DFT results

Within transition-state theory on r2SCAN+rVV10, the reaction Si-O + H2 → Si-H + H-O of one molecule with one Si-O bond in porous carbon-doped oxide (SiCOH) with a methyl-to-silicon ratio of 2:3 (Si27C18O45H54 supercell) (site selected for a low-energy activated complex, Si–O distance 1.62 Å, first shell of 3 O and 1 C for the attacked Si and 2 Si for the leaving O, Si–O–Si = 136°) (remark: not checked against measurements; the glass is a bond-switching model; no tunnelling or back reaction) is found to have a log10 of the prefactor in s⁻¹ (including the zero-point term, 25 °C) of 9.4, a log10 of the rate constant in s⁻¹ (once the molecule is beside the bond, 400 °C) of -10.1, a log10 of the rate per bond in s⁻¹ (in equilibrium with the gas at 1 bar, 400 °C) of -12.6, a log10 of the prefactor in s⁻¹ (including the zero-point term, 400 °C) of 9.4, a log10 of the rate constant in s⁻¹ (once the molecule is beside the bond, 900 °C) of -1.9 and a log10 of the rate per bond in s⁻¹ (in equilibrium with the gas at 1 bar, 900 °C) of -4.4. The reaction B-O + H2O → B-OH + H-O of one molecule with one B-O bond in BPSG with an atomic ratio B:P:Si = 3:2:14 (modeled as Si28B6P4O75) (at one 1.36 Å bond selected for low product energy, attacked B coordinated by 3 O, leaving O by 1 B and 1 Si, B–O–Si angle 149°) was studied in transition-state theory on r2SCAN+rVV10 (remark: not checked against measurements; the glass is a bond-switching model; no tunnelling or back reaction), where its log10 of the prefactor in s⁻¹ (including the zero-point term, 900 °C) equals 12.1. Within transition-state theory on r2SCAN+rVV10, the reaction Si-CH3 + H2O → Si-OH + CH4 of one molecule with one Si-CH3 bond in organosilicate glass (SiCOH) with CH3/Si = 1/3 (Si30C10O55H30 model) (at one 1.83 Å bond picked as typical, with the attacked Si bonded to O at 1.61, O at 1.63, O at 1.65 and C at 1.83 Å, and the leaving C to 3 H and 1 Si at angles of 110°, 111° and 112° to the bond) (remark: not checked against measurements; the glass is a bond-switching model; no tunnelling or back reaction) is found to have a log10 of the prefactor in s⁻¹ (including the zero-point term, 25 °C) of 12.8, a log10 of the rate constant in s⁻¹ (once the molecule is beside the bond, 400 °C) of -4.3, a log10 of the rate per bond in s⁻¹ (in equilibrium with the gas at 1 bar, 400 °C) of -7.5, a log10 of the prefactor in s⁻¹ (including the zero-point term, 400 °C) of 11.7, a log10 of the rate constant in s⁻¹ (once the molecule is beside the bond, 900 °C) of 2.1 and a log10 of the rate per bond in s⁻¹ (in equilibrium with the gas at 1 bar, 900 °C) of -2.0. The reaction Si-H + HCl → Si-Cl + H2 of one molecule with one Si-H bond in hydrogenated amorphous silicon carbide (SiC:H) with 42% H (modelled as Si40C44H60) (at one 1.49 Å bond picked for a low transition state and for a low product, with the attacked Si bonded to 1 H and 3 C, and the leaving H to 1 Si) was studied in transition-state theory on r2SCAN+rVV10 (remark: not checked against measurements; the glass is a bond-switching model; no tunnelling or back reaction), where its log10 of the prefactor in s⁻¹ (including the zero-point term, 25 °C) equals 13.5, its log10 of the rate constant in s⁻¹ (once the molecule is beside the bond, 400 °C) equals 8.6, its log10 of the rate per bond in s⁻¹ (in equilibrium with the gas at 1 bar, 400 °C) equals 0.6, its log10 of the prefactor in s⁻¹ (including the zero-point term, 400 °C) equals 13.3, its log10 of the rate constant in s⁻¹ (once the molecule is beside the bond, 900 °C) equals 10.6 and its log10 of the rate per bond in s⁻¹ (in equilibrium with the gas at 1 bar, 900 °C) equals 3.1. Within transition-state theory on r2SCAN+rVV10, the reaction Si-N + HF → Si-F + H-N of one molecule with one Si-N bond in Si-rich a-SiN:H with 13 at.% H (Si52N56H16 model) (at one 1.79 Å bond picked for a low product, with the attacked Si bonded to 3 N and 1 Si, and the leaving N to 3 Si at angles of 111° and 128° to the bond) (remark: not checked against measurements; the glass is a bond-switching model; the highest of 2 saddles; no tunnelling or back reaction) is found to have a log10 of the prefactor in s⁻¹ (including the zero-point term, 900 °C) of 12.6. Within transition-state theory on r2SCAN+rVV10, the reaction Si-C + HF → Si-F + H-C of one molecule with one Si-C bond in a-SiOCN containing 11 at.% H (Si40O40N18C10H14 cell) (at one 1.98 Å bond picked for a low transition state, with the attacked Si bonded to 2 O, 1 N and 1 C, and the leaving C to 2 H and 2 Si at angles of 97°, 109° and 140° to the bond) (remark: not checked against measurements; the glass is a bond-switching model; no tunnelling or back reaction) is found to have a log10 of the prefactor in s⁻¹ (including the zero-point term, 25 °C) of 14.2, a log10 of the rate constant in s⁻¹ (once the molecule is beside the bond, 400 °C) of 4.9, a log10 of the rate per bond in s⁻¹ (in equilibrium with the gas at 1 bar, 400 °C) of 2.3, a log10 of the prefactor in s⁻¹ (including the zero-point term, 400 °C) of 13.2, a log10 of the rate constant in s⁻¹ (once the molecule is beside the bond, 900 °C) of 8.2 and a log10 of the rate per bond in s⁻¹ (in equilibrium with the gas at 1 bar, 900 °C) of 3.9. Within transition-state theory on r2SCAN+rVV10, the reaction Al-O + HF → Al-F + H-O of one molecule with one Al-O bond in Al2O3 with an amorphous structure (for one 1.85 Å Al–O bond chosen for its low-energy transition state, attacked Al coordinated by 5 O, leaving O by 3 Al, Al–O–Al angles 92° and 145° to that bond) (remark: not checked against measurements; a learned potential made the glass; the attacked bond doesn't fully break; no tunnelling or back reaction) is found to have a log10 of the prefactor in s⁻¹ (including the zero-point term, 25 °C) of 12.7, a log10 of the prefactor in s⁻¹ (including the zero-point term, 400 °C) of 12.6 and a log10 of the prefactor in s⁻¹ (including the zero-point term, 900 °C) of 12.6. Within transition-state theory on r2SCAN+rVV10, the reaction Si-O + HBr → Si-Br + H-O of one molecule with one Si-O bond in Si32P4O74 model of phosphosilicate glass with one phosphorus atom per eight silicon atoms (for one representative 1.61 Å Si–O bond, attacked Si coordinated by 4 O, leaving O by 2 Si, Si–O–Si angle 162°) (remark: not checked against measurements; the glass is a bond-switching model; the attacked bond doesn't fully break; no tunnelling or back reaction) is found to have a log10 of the prefactor in s⁻¹ (including the zero-point term, 25 °C) of 11.0, a log10 of the rate constant in s⁻¹ (once the molecule is beside the bond, 400 °C) of -4.0, a log10 of the rate per bond in s⁻¹ (in equilibrium with the gas at 1 bar, 400 °C) of -8.6, a log10 of the prefactor in s⁻¹ (including the zero-point term, 400 °C) of 11.7, a log10 of the rate constant in s⁻¹ (once the molecule is beside the bond, 900 °C) of 2.9 and a log10 of the rate per bond in s⁻¹ (in equilibrium with the gas at 1 bar, 900 °C) of -2.5. Within transition-state theory on r2SCAN+rVV10, the reaction Si-CH3 + H2S → Si-SH + CH4 of one molecule with one Si-CH3 bond in hydrogenated amorphous silicon carbonitride (SiCN:H) with 39% H (modelled as Si36N22C28H54) (at one 1.87 Å bond picked for a low product, with the attacked Si bonded to 2 N and 2 C, and the leaving C to 3 H and 1 Si at angles of 109°, 110° and 114° to the bond) (remark: not checked against measurements; the glass is a bond-switching model; other bonds change too; no tunnelling or back reaction) is found to have a log10 of the prefactor in s⁻¹ (including the zero-point term, 900 °C) of 13.5. The reaction Si-C + NH3 → Si-NH2 + H-C of one molecule with one Si-C bond in hydrogen-free silicon oxycarbide glass with 9 atomic percent carbon (simulated as Si42C10O64) (cleavage of one 1.94 Å bond chosen for a low-lying transition state, between an attacked Si bonded to 3 O and 1 C and a leaving C bonded to 4 Si at 106°, 110° and 114° to the cleaved bond) was studied in transition-state theory on r2SCAN+rVV10 (remark: not checked against measurements; the glass is a bond-switching model; no tunnelling or back reaction), where its log10 of the prefactor in s⁻¹ (including the zero-point term, 900 °C) equals 12.6. Within transition-state theory on r2SCAN+rVV10, the reaction Hf-N + H2O → Hf-OH + H-N of one molecule with one Hf-N bond in Hf2Si2O5N2 with an amorphous structure (attack on Hf bonded to 5 O and 2 N at one representative 2.08 Å bond, leaving N bonded to 1 Si and 2 Hf, its other bonds at 106° and 122° to the attacked one) (remark: not checked against measurements; a learned potential made the glass; other bonds change too; includes the molecule's move from another atom, where it may react more easily; the attacked bond doesn't fully break; no tunnelling or back reaction) is found to have a log10 of the prefactor in s⁻¹ (including the zero-point term, 25 °C) of 14.1, a log10 of the prefactor in s⁻¹ (including the zero-point term, 400 °C) of 13.5 and a log10 of the prefactor in s⁻¹ (including the zero-point term, 900 °C) of 13.4. Within transition-state theory on r2SCAN+rVV10, the reaction B-N + NH3 → B-NH2 + H-N of one molecule with one B-N bond in sp²-bonded amorphous BN (bond selected as typical, B–N distance 1.5 Å, first shell of 3 N for the attacked B and 3 B for the leaving N, B–N–B angles involving the bond 114°, 115°) (remark: not checked against measurements; the glass is a bond-switching model; other bonds change too; the highest of 2 saddles; includes the molecule's move from another atom, where it may react more easily; no tunnelling or back reaction) is found to have a log10 of the prefactor in s⁻¹ (including the zero-point term, 25 °C) of 14.8, a log10 of the rate constant in s⁻¹ (once the molecule is beside the bond, 400 °C) of 0.6, a log10 of the prefactor in s⁻¹ (including the zero-point term, 400 °C) of 13.8, a log10 of the rate constant in s⁻¹ (once the molecule is beside the bond, 900 °C) of 6.0 and a log10 of the prefactor in s⁻¹ (including the zero-point term, 900 °C) of 13.6. Within transition-state theory on r2SCAN+rVV10, the reaction Si-O + H2O → Si-OH + H-O of one molecule with one Si-O bond in Si36O75H6 model of amorphous SiO2 with a 1:6 OH-to-Si ratio (for one representative 1.62 Å Si–O bond, attacked Si coordinated by 4 O, leaving O by 2 Si, Si–O–Si angle 131°) (remark: not checked against measurements; the glass is a bond-switching model; no tunnelling or back reaction) is found to have a log10 of the prefactor in s⁻¹ (including the zero-point term, 25 °C) of 13.2, a log10 of the rate constant in s⁻¹ (once the molecule is beside the bond, 400 °C) of 1.5, a log10 of the rate per bond in s⁻¹ (in equilibrium with the gas at 1 bar, 400 °C) of -4.3, a log10 of the prefactor in s⁻¹ (including the zero-point term, 400 °C) of 12.3, a log10 of the rate constant in s⁻¹ (once the molecule is beside the bond, 900 °C) of 5.8 and a log10 of the rate per bond in s⁻¹ (in equilibrium with the gas at 1 bar, 900 °C) of -0.5. Within transition-state theory on r2SCAN+rVV10, the reaction La-O + H2O → La-OH + H-O of one molecule with one La-O bond in LaAlO3 with an amorphous structure (for cleavage of one typical La–O bond of length 2.5 Å, La center bound to 8 O, departing O bound to 1 Al and 3 La, angles at O of 92°, 98° and 104° to the bond) (remark: not checked against measurements; a learned potential made the glass; other bonds change too; includes the molecule's move from another atom, where it may react more easily; rough, as the saddle's unstable mode wasn't resolved; the attacked bond doesn't fully break; a higher saddle may lie on the way; no tunnelling or back reaction) is found to have a log10 of the prefactor in s⁻¹ (including the zero-point term, 25 °C) of 13.4, a log10 of the prefactor in s⁻¹ (including the zero-point term, 400 °C) of 13.0 and a log10 of the prefactor in s⁻¹ (including the zero-point term, 900 °C) of 12.9. Within transition-state theory on r2SCAN+rVV10, the reaction Na-O + H2O → Na-OH + H-O of one molecule with one Na-O bond in amorphous Na2Si2O5 (at one 2.2 Å bond picked as typical, with the attacked Na bonded to 6 O, and the leaving O to 1 Si and 3 Na at angles of 93°, 103° and 124° to the bond) (remark: not checked against measurements; a learned potential made the glass; other bonds change too; includes the molecule's move from another atom, where it may react more easily; the attacked bond doesn't fully break; no tunnelling or back reaction) is found to have a log10 of the prefactor in s⁻¹ (including the zero-point term, 25 °C) of 12.8, a log10 of the prefactor in s⁻¹ (including the zero-point term, 400 °C) of 12.8 and a log10 of the prefactor in s⁻¹ (including the zero-point term, 900 °C) of 12.9. The reaction Zr-O + NH3 → Zr-NH2 + H-O of one molecule with one Zr-O bond in amorphous ZrO2 (at one 2.18 Å bond picked for a low product, with the attacked Zr bonded to 6 O, and the leaving O to 4 Zr at angles of 100°, 103° and 106° to the bond) was studied in transition-state theory on r2SCAN+rVV10 (remark: not checked against measurements; a learned potential made the glass; other bonds change too; the attacked bond doesn't fully break; no tunnelling or back reaction), where its log10 of the prefactor in s⁻¹ (including the zero-point term, 25 °C) equals 15.0, its log10 of the prefactor in s⁻¹ (including the zero-point term, 400 °C) equals 13.8 and its log10 of the prefactor in s⁻¹ (including the zero-point term, 900 °C) equals 13.4. Within transition-state theory on r2SCAN+rVV10, the reaction C=C + H2O → C(OH)-CH of one molecule with one C=C bond in amorphous hydrogenated carbon (a-C:H) containing 36 at.% hydrogen (C96H54 model) (at one 1.33 Å bond picked as typical, with the attacked C bonded to 3 C, and the double bond's other C to 3 C at angles of 108° and 125° to the bond) (remark: not checked against measurements; the glass is a bond-switching model; the highest of 2 saddles; no tunnelling or back reaction) is found to have a log10 of the prefactor in s⁻¹ (including the zero-point term, 900 °C) of 12.1. The reaction Si-O + NH3 → Si-NH2 + H-O of one molecule with one Si-O bond in MgSiO3 with an amorphous structure (for one representative 1.63 Å Si–O bond, attacked Si coordinated by 4 O, leaving O by 2 Si, Si–O–Si angle 125°) was studied in transition-state theory on r2SCAN+rVV10 (remark: not checked against measurements; a learned potential made the glass; other bonds change too; includes the molecule's move from another atom, where it may react more easily; rough, as the saddle's unstable mode wasn't resolved; no tunnelling or back reaction), where its log10 of the prefactor in s⁻¹ (including the zero-point term, 25 °C) equals 13.7, its log10 of the prefactor in s⁻¹ (including the zero-point term, 400 °C) equals 12.8 and its log10 of the prefactor in s⁻¹ (including the zero-point term, 900 °C) equals 12.5. Within transition-state theory on r2SCAN+rVV10, the reaction Si-O + NH3 → Si-NH2 + H-O of one molecule with one Si-O bond in Si2N2O with an amorphous structure (single site chosen for low product energy, bond length: 1.67 Å, attacked Si coordination: 2 O + 2 N, leaving O coordination: 2 Si, bond angle at that O: 89°) (remark: not checked against measurements; a learned potential made the glass; a higher saddle may lie on the way; no tunnelling or back reaction) is found to have a log10 of the prefactor in s⁻¹ (including the zero-point term, 25 °C) of 15.4, a log10 of the rate constant in s⁻¹ (once the molecule is beside the bond, 400 °C) of -0.3, a log10 of the rate per bond in s⁻¹ (in equilibrium with the gas at 1 bar, 400 °C) of -13.7, a log10 of the prefactor in s⁻¹ (including the zero-point term, 400 °C) of 14.1, a log10 of the rate constant in s⁻¹ (once the molecule is beside the bond, 900 °C) of 5.5 and a log10 of the rate per bond in s⁻¹ (in equilibrium with the gas at 1 bar, 900 °C) of -5.8. Within transition-state theory on r2SCAN+rVV10, the reaction Al-O + H2O → Al-OH + H-O of one molecule with one Al-O bond in MgAl2O4 with an amorphous structure (bond selected as typical, Al–O distance 1.78 Å, first shell of 4 O for the attacked Al and 3 Al for the leaving O, Al–O–Al angles involving the bond 112°, 117°) (remark: not checked against measurements; a learned potential made the glass; other bonds change too; includes the molecule's move from another atom, where it may react more easily; rough, as the saddle's unstable mode wasn't resolved; the attacked bond doesn't fully break; a higher saddle may lie on the way; no tunnelling or back reaction) is found to have a log10 of the prefactor in s⁻¹ (including the zero-point term, 25 °C) of 13.3, a log10 of the prefactor in s⁻¹ (including the zero-point term, 400 °C) of 13.3 and a log10 of the prefactor in s⁻¹ (including the zero-point term, 900 °C) of 13.4. Within transition-state theory on r2SCAN+rVV10, the reaction Ta-O + HF → Ta-F + H-O of one molecule with one Ta-O bond in Ta2O5 with an amorphous structure (for one representative 1.84 Å Ta–O bond, attacked Ta coordinated by 6 O, leaving O by 2 Ta, Ta–O–Ta angle 145°) (remark: not checked against measurements; a learned potential made the glass; other bonds change too; the attacked bond doesn't fully break; a higher saddle may lie on the way; no tunnelling or back reaction) is found to have a log10 of the prefactor in s⁻¹ (including the zero-point term, 25 °C) of 12.9, a log10 of the prefactor in s⁻¹ (including the zero-point term, 400 °C) of 12.4 and a log10 of the prefactor in s⁻¹ (including the zero-point term, 900 °C) of 12.2. Within transition-state theory on r2SCAN+rVV10, the reaction Si-F + H2 → Si-H + HF of one molecule with one Si-F bond in fluorosilicate glass (SiOF) with 7% F (modelled as Si36F8O68) (at one 1.59 Å bond picked for a low transition state, with the attacked Si bonded to F at 1.59, O at 1.61, O at 1.61 and O at 1.61 Å, and the leaving F to 1 Si) (remark: not checked against measurements; the glass is a bond-switching model; no tunnelling or back reaction) is found to have a log10 of the prefactor in s⁻¹ (including the zero-point term, 25 °C) of 10.2, a log10 of the rate constant in s⁻¹ (once the molecule is beside the bond, 400 °C) of -9.1, a log10 of the rate per bond in s⁻¹ (in equilibrium with the gas at 1 bar, 400 °C) of -12.3, a log10 of the prefactor in s⁻¹ (including the zero-point term, 400 °C) of 10.3, a log10 of the rate constant in s⁻¹ (once the molecule is beside the bond, 900 °C) of -1.0 and a log10 of the rate per bond in s⁻¹ (in equilibrium with the gas at 1 bar, 900 °C) of -4.2. The reaction Si-O + HBr → Si-Br + H-O of one molecule with one Si-O bond in amorphous organosilica (SiCOH) with a quarter of its siloxane linkages replaced by Si-CH2-Si (represented by Si32C16O48H32) (site selected for a low-energy activated complex, Si–O distance 1.63 Å, first shell of 3 O and 1 C for the attacked Si and 2 Si for the leaving O, Si–O–Si = 130°) was studied in transition-state theory on r2SCAN+rVV10 (remark: not checked against measurements; the glass is a bond-switching model; rough, as the saddle's unstable mode wasn't resolved; the attacked bond doesn't fully break; no tunnelling or back reaction), where its log10 of the prefactor in s⁻¹ (including the zero-point term, 25 °C) equals 10.8, its log10 of the rate constant in s⁻¹ (once the molecule is beside the bond, 400 °C) equals 3.4, its log10 of the rate per bond in s⁻¹ (in equilibrium with the gas at 1 bar, 400 °C) equals -1.9, its log10 of the prefactor in s⁻¹ (including the zero-point term, 400 °C) equals 11.4, its log10 of the rate constant in s⁻¹ (once the molecule is beside the bond, 900 °C) equals 6.9 and its log10 of the rate per bond in s⁻¹ (in equilibrium with the gas at 1 bar, 900 °C) equals 1.1. The reaction Si-Si + H2 → Si-H + H-Si of one molecule with one Si-Si bond in hydrogenated a-Si containing 10 atomic percent hydrogen (represented by H12Si108) (at one 2.34 Å bond selected for its low-energy transition state, attacked Si coordinated to 4 Si, leaving Si to 4 Si at 93°, 104° and 139° to that bond) was studied in transition-state theory on r2SCAN+rVV10 (remark: not checked against measurements; a learned potential made the glass; other bonds change too; the highest of 3 saddles; rough, as the saddle's unstable mode wasn't resolved; no tunnelling or back reaction), where its log10 of the prefactor in s⁻¹ (including the zero-point term, 25 °C) equals 13.3, its log10 of the rate constant in s⁻¹ (once the molecule is beside the bond, 400 °C) equals 7.8, its log10 of the prefactor in s⁻¹ (including the zero-point term, 400 °C) equals 12.6, its log10 of the rate constant in s⁻¹ (once the molecule is beside the bond, 900 °C) equals 9.5 and its log10 of the prefactor in s⁻¹ (including the zero-point term, 900 °C) equals 12.3. The reaction Si-H + NH3 → Si-NH2 + H2 of one molecule with one Si-H bond in hydrogenated silicon nitride glass (SiN:H, H atomic fraction 20%) represented by Si44N62H26 (one representative site, reacting bond 1.48 Å, attacked Si coordinated by H (1.48 Å) and 3 N (1.71, 1.75, 1.75 Å), leaving H by 1 Si) was studied in transition-state theory on r2SCAN+rVV10 (remark: not checked against measurements; the glass is a bond-switching model; the highest of 2 saddles; rough, as the saddle's unstable mode wasn't resolved; no tunnelling or back reaction), where its log10 of the prefactor in s⁻¹ (including the zero-point term, 900 °C) equals 11.6. The reaction Si-O + HBr → Si-Br + H-O of one molecule with one Si-O bond in Si22C22O33H66 supercell representing low-k OSG (SiCOH) with one terminal methyl per Si (attack on Si bonded to 3 O and 1 C, cleaving one typical 1.63 Å bond to O that bridges 2 Si at 148°) was studied in transition-state theory on r2SCAN+rVV10 (remark: not checked against measurements; the glass is a bond-switching model; rough, as the saddle's unstable mode wasn't resolved; no tunnelling or back reaction), where its log10 of the prefactor in s⁻¹ (including the zero-point term, 25 °C) equals 10.8, its log10 of the rate constant in s⁻¹ (once the molecule is beside the bond, 400 °C) equals 0.7, its log10 of the rate per bond in s⁻¹ (in equilibrium with the gas at 1 bar, 400 °C) equals -5.0, its log10 of the prefactor in s⁻¹ (including the zero-point term, 400 °C) equals 11.6, its log10 of the rate constant in s⁻¹ (once the molecule is beside the bond, 900 °C) equals 5.5 and its log10 of the rate per bond in s⁻¹ (in equilibrium with the gas at 1 bar, 900 °C) equals -0.6. The reaction Si-O + H2O → Si-OH + H-O of one molecule with one Si-O bond in CaMgSi2O6 with an amorphous structure (local environment of one typical 1.59 Å bond: 4 O around the attacked Si, 1 Si and 2 Ca around the leaving O, whose remaining bonds make 129° and 130° with that bond) was studied in transition-state theory on r2SCAN+rVV10 (remark: not checked against measurements; a learned potential made the glass; other bonds change too; the highest of 2 saddles; includes the molecule's move from another atom, where it may react more easily; the attacked bond doesn't fully break; a higher saddle may lie on the way; no tunnelling or back reaction), where its log10 of the prefactor in s⁻¹ (including the zero-point term, 25 °C) equals 14.9, its log10 of the prefactor in s⁻¹ (including the zero-point term, 400 °C) equals 14.1 and its log10 of the prefactor in s⁻¹ (including the zero-point term, 900 °C) equals 14.0. Within transition-state theory on r2SCAN+rVV10, the reaction Si-Si + HF → Si-F + H-Si of one molecule with one Si-Si bond in amorphous SiOₓ with x = 1.5 (modelled as Si44O66) (at one 2.42 Å bond picked for a low transition state, with the attacked Si bonded to 2 O and 2 Si, and the leaving Si to 2 O and 2 Si at angles of 101°, 105° and 125° to the bond) (remark: not checked against measurements; the glass is a bond-switching model; other bonds change too; no tunnelling or back reaction) is found to have a log10 of the prefactor in s⁻¹ (including the zero-point term, 900 °C) of 12.6. Within transition-state theory on r2SCAN+rVV10, the reaction Si-N + H2O → Si-OH + H-N of one molecule with one Si-N bond in Si4O5N2 with an amorphous structure (one representative scissile bond of 1.73 Å making angles of 107° and 129° at N, first shells: 2 O and 2 N around the attacked Si, 3 Si around the leaving N) (remark: not checked against measurements; a learned potential made the glass; other bonds change too; includes the molecule's move from another atom, where it may react more easily; the attacked bond doesn't fully break; no tunnelling or back reaction) is found to have a log10 of the prefactor in s⁻¹ (including the zero-point term, 25 °C) of 14.9, a log10 of the rate constant in s⁻¹ (once the molecule is beside the bond, 400 °C) of -0.4, a log10 of the prefactor in s⁻¹ (including the zero-point term, 400 °C) of 13.8, a log10 of the rate constant in s⁻¹ (once the molecule is beside the bond, 900 °C) of 5.3 and a log10 of the prefactor in s⁻¹ (including the zero-point term, 900 °C) of 13.4. Within transition-state theory on r2SCAN+rVV10, the reaction Si-O + HCl → Si-Cl + H-O of one molecule with one Si-O bond in SiO2 with an amorphous structure (one bond selected for low E_product, r = 1.63 Å, θ(Si–O–Si) = 143°, nearest neighbors of attacked Si: 4 O, of leaving O: 2 Si) (remark: not checked against measurements; a learned potential made the glass; no tunnelling or back reaction) is found to have a log10 of the prefactor in s⁻¹ (including the zero-point term, 25 °C) of 12.1, a log10 of the rate constant in s⁻¹ (once the molecule is beside the bond, 400 °C) of 1.4, a log10 of the rate per bond in s⁻¹ (in equilibrium with the gas at 1 bar, 400 °C) of -1.9, a log10 of the prefactor in s⁻¹ (including the zero-point term, 400 °C) of 11.8, a log10 of the rate constant in s⁻¹ (once the molecule is beside the bond, 900 °C) of 5.7 and a log10 of the rate per bond in s⁻¹ (in equilibrium with the gas at 1 bar, 900 °C) of 1.2. Within transition-state theory on r2SCAN+rVV10, the reaction B-N + H2O → B-OH + H-N of one molecule with one B-N bond in a-SiBCN containing 8 at.% H (Si28B24N54C8H10 cell) (representative site, bond length 1.51 Å, first shell of attacked B: 2 N + 1 C, first shell of leaving N: 1 B + 2 Si at 124° and 140° to the bond) (remark: not checked against measurements; the glass is a bond-switching model; no tunnelling or back reaction) is found to have a log10 of the prefactor in s⁻¹ (including the zero-point term, 25 °C) of 14.1, a log10 of the prefactor in s⁻¹ (including the zero-point term, 400 °C) of 13.1 and a log10 of the prefactor in s⁻¹ (including the zero-point term, 900 °C) of 12.7. The reaction Si-C + NH3 → Si-NH2 + H-C of one molecule with one Si-C bond in hydrogenated amorphous silicon carbonitride (a-SiCN:H, 21 at.% H, Si46N32C26H28 cell) (at a typical Si–C linkage of 1.88 Å, target Si bonded to 2 N and 2 C, leaving C to 1 H and 3 Si, with Si–C–X angles of 109°, 114° and 116°) was studied in transition-state theory on r2SCAN+rVV10 (remark: not checked against measurements; the glass is a bond-switching model; no tunnelling or back reaction), where its log10 of the prefactor in s⁻¹ (including the zero-point term, 25 °C) equals 12.2, its log10 of the prefactor in s⁻¹ (including the zero-point term, 400 °C) equals 11.0 and its log10 of the prefactor in s⁻¹ (including the zero-point term, 900 °C) equals 10.6.